Pt5Cu7 (#156), Ga atom occupying a Pt lattice site (site 2 of 5), 6.67% Ga substitution by r2SCAN+SOC → density of states within about 0.4 eV of the Fermi energy 0.456 states/eV per atom
Ga3TeSeS, two-dimensional crystal by DFT (PBEsol) (remark: doubtful) → electron affinity 3.8 eV